First-principles data

With r2SCAN+rVV10, we obtain for C12H12NaO12Yb in C2221 an average Na Bader charge of 0.91 e, an average Yb Bader charge of 2.26 e, an average H Bader charge of 0.36 e, an average C Bader charge of 0.64 e and an average O Bader charge of -1.27 e. With r2SCAN+U, we obtain for cubic Ag$_{3}$Br$_{12}$Cs$_{4}$Np in Im$\bar{3}$m an average Cs Bader charge of 0.88 e, an average Ag Bader charge of 0.60 e, an average Np Bader charge of 2.10 e and an average Br Bader charge of -0.62 e. With r2SCAN+rVV10, we obtain for triclinic C$_{11}$H$_{19}$NO$_{6}$ in P$\bar{1}$ an average C Bader charge of 0.49 e, an average H Bader charge of 0.18 e, an average O Bader charge of -1.27 e and an average N Bader charge of -1.15 e. Calculations on W4MoO12 in P1 with r2SCAN+U yield an average W Bader charge of 2.93 e, an average Mo Bader charge of 2.29 e and an average O Bader charge of -1.17 e.